First-principles data

monoclinic CuAg3Cd2Ge2S4Se4 (C2) / DFT-HSE06 / mean distance from Cu to its 4 nearest neighbours: 2.416 Å / mean distance from Ag to its 4 nearest neighbours: 2.591 Å
CuAg3Ga2Al2Te8 (C2) / DFT-HSE06 / mean distance from Cu to its 4 nearest neighbours: 2.616 Å / mean distance from Ag to its 4 nearest neighbours: 2.762 Å
CuAg3Hf2P4 (Cm) / DFT-r2SCAN / mean distance from Cu to its 4 nearest neighbours: 2.414 Å / mean distance from Ag to its 4 nearest neighbours: 2.611 Å
monoclinic Pd2CuAgBr12 (C2/m) / r2SCAN+D3(BJ) / mean distance from Cu to its 4 nearest neighbours: 2.447 Å / mean distance from Ag to its 4 nearest neighbours: 2.603 Å